Simulation summary

Compound, Space group, System, Functional, Result
Sc2N4Te, Fd-3m, -, r2SCAN, K0 190 GPa
WO3, Aea2, temperature: 300, r2SCAN, lattice thermal conductivity along [001] at 300 K obtained by solving the BTE with r2SCAN force constants 2.75 W m-1 K-1